Computed values

## CoAl [Pm-3m], random distribution of interstitial oxygen, c = 6.1/100 per lattice site, FM starting guess
PBEsol results
remark: the interstitials may not be on their most stable site; not fully relaxed
mean absolute local magnetic moment: 0.01 Bohr magnetons
highest absolute value of the atom-resolved magnetic moments m_i: 0.40 Bohr magnetons